Computed values

crystal, functional, remark, Φm of the separated electrode [eV], unrelaxed work of separation [J/m^2]
W3Re on amorphous Al2O3, DFT (r2SCAN), a learned potential made the glass, 4.205, 2.432